| Compound | Symmetry | Theory | Atomic volume [Å3/atom] |
|---|---|---|---|
| CaHfPt10 | No. 191 | PET-OMat-S (machine-learned potential) | 18 |